formula, system, theory, remark, result
indium phosphide, "Zr_In, charge +1, atom: P with 1 Zr at 2.53 Å and 3 In at 2.60 Å, 2.5 Å from the defect", PBEsol ΔSCF on r2SCAN geometries, "such values missed their lab check, which had only other elements; one k-point can split like atoms by about 0.3 eV", core-level P 2p binding-energy shift (relative to the perfect crystal) 0.16 eV
germanium, "P_Ge–H_i center, at the measured lattice, charge 0, atom: P with 3 Ge at 2.38 Å, part of the defect", r2SCAN ΔSCF, "such values missed their lab check, which had only other elements; one k-point can split like atoms by about 0.3 eV", core-level P 2p binding-energy shift (relative to P on Ge's site at charge +1) -1.03 eV; initial-state part of the P 2p shift (relative to P on Ge's site at charge +1) -1.10 eV; final-state (screening) part of the P 2p shift (relative to P on Ge's site at charge +1) 0.07 eV
gallium phosphide, "P_i, charge +1, atom: P with 2 P at 2.19 Å and 1 Ga at 2.22 Å, part of the defect", PBEsol ΔSCF on r2SCAN geometries, "such values missed their lab check, which had only other elements", core-level P 2p binding-energy shift (relative to the perfect crystal) 0.63 eV
gallium nitride, "P_N–P_N center, charge 0, atom: P with 4 Ga at 2.19 to 2.21 Å, part of the defect", HSE06 ΔSCF on r2SCAN geometries, "such values missed their lab check, which had only other elements", core-level P 2p binding-energy shift (relative to P on Ga's site at charge +2) -6.30 eV